First-principles data

Task: estimate the DD-RSH-CAM result for the P_{O} defect in normal spinel Al2MgO4.
Answer: closest phosphorus–aluminum distance, charge state -1 2.22 Å and displacement of P from the lattice site in charge state -1 0.38 Å